Computed values

amorphous InGaZnO₄ (a-InGaZnO₄), O atom (of a hydroxyl; neighbours In at 2.10 Å (which has 6 O), In at 2.14 Å (5 O); H at 0.995 Å; 1.0 Å from the defect) at interstitial H (charge +1; as a hydroxyl; nearest metals Zn at 2.6 Å, In at 2.6 Å, Ga at 2.6 Å, In at 2.7 Å and Zn at 2.8 Å), broadened by 1 eV, energy scale aligned to the experimental peak of ZnO | r2SCAN with a full core hole (remark: such values missed their lab check; a learned potential made the glass; includes a lasting rearrangement of the glass) | X-ray absorption onset E_onset at the O K edge (0.25 Mb criterion): 532.71 eV | intensity-weighted mean energy of the O K-edge absorption (528–548 eV): 539.57 eV | oxygen K-edge absorption peak energy (1st of 2 peaks): 539.3 eV | absorption peak position E_peak at the O K edge (peak 2 of 2): 547.1 eV